Simulation summary

Compound & Space group & System & Method & Remark & Result \\
\hline
Ni2FeClBr5 & P3m1 & - & DFT (LDA) & - & DOS within ~0.2 eV of E$_{F}$ 0.497 states/eV per atom; spin polarization P close to the Fermi level -99.55 %; maximum local spin moment 3.489 μ_B \\
diniobium nitride (Nb$_{2}$N) & P$\bar{3}$1m & lattice parameters set to V$_{2}$N values & DFT-PBE & - & DOS within ~0.2 eV of E$_{F}$ 0.302 states/eV per atom \\
MoVN$_{2}$ & Pmm2 & - & LAK & - & DOS within ~0.2 eV of E$_{F}$ 0.468 states/eV per atom; average Fermi velocity 3.955 10⁵ m/s \\
Bi$_{3}$Ca & Pm$\bar{3}$m & - & rSCAN & doubtful & DOS within ~0.2 eV of E$_{F}$ 0.443 states/eV per atom; average Fermi velocity 10.15 10⁵ m/s \\
Ru$_{2}$SrBaO$_{6}$ & Imm2 & - & rSCAN & - & DOS within ~0.2 eV of E$_{F}$ 0.242 states/eV per atom; spin polarization P close to the Fermi level -84.67 %; maximum local spin moment 1.402 μ_B \\
MoPt5 & Cm & +2% biaxial strain in the (001) plane & DFT-PBE & - & DOS within ~0.2 eV of E$_{F}$ 0.937 states/eV per atom \\
HgPBr & Cm & (001) biaxial strain, ε = -0.75% & DFT (LDA) & - & DOS within ~0.2 eV of E$_{F}$ 0.165 states/eV per atom; average Fermi velocity 4.268 10⁵ m/s; strain energy per atom 1.424 meV/atom; mean in-plane stress σ$_{∥}$ (positive = tensile) -1.088 GPa \\
TiMo5 & P4/mmm & -1% uniaxial strain along [100] & DFT-PBEsol & doubtful: the k-mesh, or the interpolation on it, may be too coarse & DOS within ~0.2 eV of E$_{F}$ 0.543 states/eV per atom \\
AgAuPt$_{2}$ & P2/m & (001) biaxial strain, ε = +0.75% & DFT-PBE & - & DOS within ~0.2 eV of E$_{F}$ 0.543 states/eV per atom; strain energy per atom 1.805 meV/atom; mean in-plane stress σ$_{∥}$ (positive = tensile) 2.230 GPa \\
MoW & Cmme & (001) biaxial strain, ε = +0.75% & DFT-PBE & - & DOS within ~0.2 eV of E$_{F}$ 0.550 states/eV per atom; average Fermi velocity 7.395 10⁵ m/s; strain energy per atom 2.700 meV/atom; mean in-plane stress σ$_{∥}$ (positive = tensile) 3.421 GPa \\
AlCu$_{2}$Ru & Fm$\bar{3}$m & - & DFT-PBEsol & - & DOS within ~0.2 eV of E$_{F}$ 0.595 states/eV per atom; average Fermi velocity 3.801 10⁵ m/s; C$_{11}$ 180.7 GPa; C$_{12}$ 194.1 GPa; C$_{44}$ 110.0 GPa; Drude plasma energy ħω_p averaged over directions 4.801 eV \\
RuMnAs & P$\bar{6}$2m & at 6 GPa & DFT-PBE & - & DOS within ~0.2 eV of E$_{F}$ 0.530 states/eV per atom; spin polarization P close to the Fermi level -24.94 %; maximum local spin moment 3.450 μ_B \\
WAl & Cmmm & - & DFT-PBE & - & DOS within ~0.2 eV of E$_{F}$ 0.463 states/eV per atom; average Fermi velocity 6.780 10⁵ m/s \\
In$_{2}$RuLi & Fm$\bar{3}$m & - & DFT-r2SCAN & - & DOS within ~0.2 eV of E$_{F}$ 0.471 states/eV per atom; average Fermi velocity 6.776 10⁵ m/s \\
indium monosulfide (InS) & P6$_{3}$/mmc & at 1.5 GPa & LDA (VWN) & - & DOS within ~0.2 eV of E$_{F}$ 0.471 states/eV per atom; average Fermi velocity 5.744 10⁵ m/s \\
Sn$_{2}$Au$_{2}$CuAg & Immm & - & DFT-PBE & - & DOS within ~0.2 eV of E$_{F}$ 0.352 states/eV per atom \\